Calculated properties

When Na6O(SO4)2 (space group Fm-3m, No. 225) (start: r²SCAN) is calculated with G0W0@r2SCAN, the smallest vertical quasi-particle gap at the G₀W₀ level with an r²SCAN reference is 6.39 eV and the difference between the direct and fundamental band gaps (G0W0 from r2SCAN) is 0.02 eV. We ran DFT-r2SCAN on Cs2Sn5S11 (space group P1, No. 1) (NM calculation) and found that its atomic volume is 30.5 Å³ per atom. When CsHgCl3 (space group P4/mmm, No. 123) is calculated with DFT-HSE06, the calculated band gap is 2.91 eV. We ran DFT-PBE on KPrTe2 (space group R-3m) and found that its ρ_calc is 4.67 g cm⁻³ and its energy relative to competing phases is -112 meV atom⁻¹. When RaSiI6 (space group C2/c) is calculated with DFT-HSE06, the calculated smallest valence-to-conduction band separation at the same k-point is 1.60 eV. When Be4OI6 (space group R3) is calculated with DFT-r2SCAN, the electronic dielectric permittivity ε_el (r2SCAN meta-GGA) is 3.57. When Li5Cr3O8 (space group F222, No. 22) is calculated with DFT-r2SCAN, the magnetization M is 0.44 μ_B/atom. When Mg3Nb2O8 (space group Cmce, No. 64) is calculated with DFT-HSE06, the calculated smallest valence-to-conduction band separation at the same k-point is 6.32 eV, the ρ_calc is 4.12 g cm⁻³ and the energy relative to competing phases is 40 meV atom⁻¹. When MgMo(OH)6 (space group P1) is calculated with r2SCAN+U+rVV10, the ρ_calc is 3.39 g cm⁻³ and the energy relative to competing phases is 28 meV atom⁻¹. When Ag2PdCl6 (space group Fm-3m, No. 225) is calculated with r2SCAN+rVV10, the atomic volume is 22.0 Å³ per atom. We ran evGW0 from PBE on Li2ZnCl4 (space group I-42m, No. 121) and found that its evGW0 direct band gap is 8.29 eV. When ThHfTa2C4 (space group R-3m, No. 166) (NM calculation) is calculated with DFT-r2SCAN, the atomic volume is 12.9 Å³ per atom.